DFT results

Calculations on CH₃OH* dissociation to CH₃O* + H* on CO/Rh(111) with 6.0 CO species/nm² (1.01 nm² cell) with RPBE//rev-vdW-DF2 (remark: any barrier to entering the layer is left out) yield an energy of the transition state relative to the gas-phase reactant of 0.94 eV.